chlorinated (-111) facet of m-HfO$_{2}$ carrying 9.2 Cl per square nanometre, reaction HfBr* + 3 Cl* → Hf vacancy + HfCl3Br(g) at a top Hf atom (originally bonded to 4 O and 3 Cl), lateral cell area of 1.31 nm² | r2SCAN+rVV10 (remark: not checked against measurements; includes the strain of a crowded layer; may include a rearrangement of the surface) | E$_{des}$(etch product) 1.55 eV
fivefold-coordinated site on the α-AlF$_{3}$ (01-12) surface, reaction Al(CO)* + 3 F* → Al vacancy + AlF3(CO)(g) at a top Al atom (originally bonded to 5 F), lateral cell area of 1.92 nm² | HSE06-D3(BJ)//r2SCAN+rVV10 (remark: not checked against measurements) | E$_{des}$(etch product) 5.44 eV
fluorinated (111)-oriented slab of bixbyite In$_{2}$O$_{3}$ with 3.4 × 10¹⁴ fluorine atoms per cm², reaction In(py)* + 3 F* → In vacancy + InF3(py)(g) (py = pyridine) at a top In atom (originally bonded to 3 O and 3 F), lateral cell area of 1.78 nm² | rev-vdW-DF2//r2SCAN+rVV10 (remark: not checked against measurements; a state may be metastable) | E$_{des}$(etch product) 4.60 eV
LaF$_{3}$ (0001), reaction LaCl3* → La vacancy + LaCl3(g) at a top La atom (originally bonded to 9 F), lateral cell area of 1.33 nm² | r2SCAN+rVV10 (remark: not checked against measurements) | E$_{des}$(etch product) 6.86 eV
CuCl(110), reaction Cu* + Cl* → Cu vacancy + CuCl(g) at a top Cu atom (originally bonded to 3 Cl), 1.60 nm² cell | HSE06-D3(BJ)//r2SCAN+rVV10 (remark: not checked against measurements; the whole slab distorted, so it may not be the real surface) | E$_{des}$(etch product) 3.31 eV
HfF4(100), reaction Hf(NMe2)* + 3 F* → Hf vacancy + HfF3(NMe2)(g) at a top Hf atom (originally bonded to 6 F), 1.52 nm² cell | rev-vdW-DF2//r2SCAN+rVV10 (remark: not checked against measurements) | E$_{des}$(etch product) 3.05 eV
HfF$_{4}$ (100), reaction Hf(C2H5)2* + 2 F* → Hf vacancy + HfF2(C2H5)2(g) at a top Hf atom (originally bonded to 6 F), lateral cell area of 1.52 nm² | r2SCAN+rVV10 (remark: not checked against measurements) | E$_{des}$(etch product) 3.41 eV
fluorinated α-Al$_{2}$O$_{3}$ (0001) surface with an F coverage of 10.2 nm⁻², reaction Al(acac)3* → Al vacancy + Al(acac)3(g) at a top Al atom (originally bonded to 3 F and 3 O), rebuilt surface structure, A$_{cell}$ = 1.37 nm² | RPBE//r2SCAN+rVV10 (remark: not checked against measurements; a state may be metastable; crowded by its periodic images; the starting site has a lower form; the surface has many rebuilt forms, and lower ones may exist) | E$_{des}$(etch product) 0.84 eV
fivefold site on the (01-12) surface of GaF$_{3}$, reaction Ga(CH3)* + 2 F* → Ga vacancy + GaF2(CH3)(g) at a top Ga atom (originally bonded to 5 F), lateral cell area of 2.01 nm² | ωB97M-V//r2SCAN+rVV10 (remark: not checked against measurements; a state may be metastable) | E$_{des}$(etch product) 3.54 eV
CaF$_{2}$ (111), reaction Ca(hfac)* + F* → Ca vacancy + CaF(hfac)(g) at a top Ca atom (originally bonded to 7 F), lateral cell area of 1.52 nm² | ωB97M-V//r2SCAN+rVV10 (remark: not checked against measurements) | E$_{des}$(etch product) 5.67 eV
(100) face of β-ZrF$_{4}$, reaction Zr(THF)* + 4 F* → Zr vacancy + ZrF4(THF)(g) at a top Zr atom (originally bonded to 6 F), lateral cell area of 1.54 nm² | rev-vdW-DF2//r2SCAN+rVV10 (remark: not checked against measurements) | E$_{des}$(etch product) 3.05 eV
fluorinated monoclinic HfO2(-111), with 18.3 F per nm², reaction HfCl3* + F* → Hf vacancy + HfFCl3(g) at a top Hf atom (originally bonded to already come out onto the surface, 6.3 Å from its site, and has 6 F), in a rebuilt form of the surface, 1.31 nm² cell | RPBE//r2SCAN+rVV10 (remark: not checked against measurements; the surface has many rebuilt forms, and lower ones may exist; the surface is metastable, as it has a lower form) | E$_{des}$(etch product) 0.71 eV
bare (10-10) face of hexagonal wurtzite ZnO, reaction ZnCl2(THF)* + 2 H* (on O) → Zn vacancy holding 2 H + ZnCl2(THF)(g) at a top Zn atom (originally bonded to 3 O), lateral cell area of 1.34 nm² | HSE06-D3(BJ)//r2SCAN+rVV10 (remark: not checked against measurements; a state may be metastable) | E$_{des}$(etch product) 3.24 eV
(010) surface of fluorinated β-Ga$_{2}$O$_{3}$, 11.6 F atoms/nm², reaction Ga(NMe2)* + 2 F* → Ga vacancy + GaF2(NMe2)(g) at a top Ga atom (originally bonded to 3 F and 2 O), lateral cell area of 1.37 nm² | ωB97M-V//r2SCAN+rVV10 (remark: not checked against measurements; the surface is metastable, as it has a lower form) | E$_{des}$(etch product) 5.66 eV
MgCl$_{2}$ (10-14), reaction Mg(CF3COO)* + Cl* → Mg vacancy + MgCl(CF3COO)(g) at a top Mg atom (originally bonded to 5 Cl), lateral cell area of 1.56 nm² | ωB97M-V//r2SCAN+rVV10 (remark: not checked against measurements) | E$_{des}$(etch product) 3.38 eV
NiCl$_{2}$(10-14) with one added NiCl$_{2}$ unit, reaction Ni(CO)2* + 2 Cl* → NiCl2(CO)2(g) at the added Ni atom (originally bonded to 4 Cl), lateral cell area of 1.44 nm² | r2SCAN+rVV10 (remark: not checked against measurements) | E$_{des}$(etch product) 1.43 eV
non-crystalline AlOF, reaction Al(C2H5)* + 2 F* → Al vacancy + AlF2(C2H5)(g) at a top Al atom (originally bonded to 4 F and 2 O), rebuilt surface structure, A$_{cell}$ = 1.39 nm² | r2SCAN+rVV10 (remark: not checked against measurements; one site of one small amorphous model) | E$_{des}$(etch product) 5.24 eV
Ru(0001) with an adatom, reaction RuCl2(CO)2* → RuCl2(CO)2(g) at the added Ru atom (originally bonded to 3 Ru), 1.57 nm² cell | rev-vdW-DF2//r2SCAN+rVV10 (remark: not checked against measurements; a state may be metastable; its electronic state is in doubt) | E$_{des}$(etch product) 4.55 eV
SnF$_{4}$ (001), reaction Sn(CH3)* + 3 F* → Sn vacancy + SnF3(CH3)(g) at a top Sn atom (originally bonded to 6 F), lateral cell area of 1.65 nm² | rev-vdW-DF2//r2SCAN+rVV10 (remark: not checked against measurements) | E$_{des}$(etch product) 3.46 eV
Co(0001) with an adatom, reaction Co(tfac)* → Co(tfac)(g) (tfac = trifluoroacetylacetonate) at the added Co atom (originally bonded to 3 Co), 1.31 nm² cell | r2SCAN+rVV10 (remark: not checked against measurements) | E$_{des}$(etch product) 3.92 eV
rutile SnO$_{2}$(110) fluorinated to a coverage of 9.3 F atoms/nm², reaction Sn(acac)3* + F* → Sn vacancy + SnF(acac)3(g) at a top Sn atom (originally bonded to 5 O and 1 F), lateral cell area of 1.29 nm² | ωB97M-V//r2SCAN+rVV10 (remark: not checked against measurements; a state may be metastable; crowded by its periodic images; sensitive to the slab's thickness) | E$_{des}$(etch product) 3.95 eV